DFT results

zincite (ZnO), P(Zn) defect, charge +3, C3v symmetry, local vibrational mode: the highest of 3 found about its light atoms, 2-fold degenerate
functional: RPBE at r2SCAN's lattice
remark: its lab check passed, but had no case like this; further local modes may be missing
harmonic vibrational frequency: 920 cm^-1

reaction MoCl5* + H* → MoCl4* + HCl* on the Mo(110) surface
functional: r2SCAN+rVV10//rev-vdW-DF2
remark: this method puts whole depositions too far uphill
ΔEr (each adsorbed species calculated separately): 1.36 eV